Calculated properties

Compound & Symmetry & System & Method & Energy relative to the unstrained cell [meV/atom] & Mean in-plane stress, positive in tension [GPa] \\
\hline
Cu$_4$ZrS$_4$ & I-42m & +0.8% biaxial strain in the (110) plane & r2SCAN+D3(BJ) & 1.079 & 1.188 \\